DFT results

r2SCAN gives a Zn atom (neighbours O at 1.91, 1.93, 2.00 and 2.16 Å; H at 1.67 Å; nearest metal Zn at 2.81 Å; 1.67 Å from the defect) at interstitial H (charge 0; as H on metal; nearest metals Zn at 1.7 Å, Zn at 1.7 Å, Ga at 2.8 Å, In at 3.1 Å and In at 3.2 Å) in InGaZnO4 (amorphous, quench rate = 3 K/ps) (remark: a learned potential made the glass; the structure isn't a minimum in HSE06; the isotropic part lacks core polarization; this form is never the stable one in HSE06) an A_iso(⁶⁷Zn) of -58.8 MHz, a zinc-67 principal hyperfine parameter A of smallest magnitude of -47.7 MHz, a principal ⁶⁷Zn hyperfine coupling constant of intermediate magnitude of -49.6 MHz and a principal ⁶⁷Zn HFCC (largest in magnitude) of -79.0 MHz.
r2SCAN gives a Zn atom (neighbours O at 1.91, 1.96 and 1.99 Å; nearest metal Zn at 2.83 Å; 1.89 Å from the defect) at an O vacancy (charge +1; the missing O was bonded to 1 Ga and 2 Zn; nearest metals Ga at 1.7 Å, Zn at 1.9 Å, Zn at 2.3 Å, Zn at 3.3 Å and Zn at 3.6 Å) in a-Ga-Zn-O (cation ratio Ga:Zn = 1:5) (remark: not checked against measurements; a learned potential made the glass; the structure isn't a minimum in HSE06; the isotropic part lacks core polarization; this form is never the stable one in HSE06) an A_iso(⁶⁷Zn) of 58.4 MHz, a zinc-67 principal hyperfine parameter A of smallest magnitude of 51.5 MHz, a principal ⁶⁷Zn hyperfine coupling constant of intermediate magnitude of 54.5 MHz and a principal ⁶⁷Zn HFCC (largest in magnitude) of 69.3 MHz.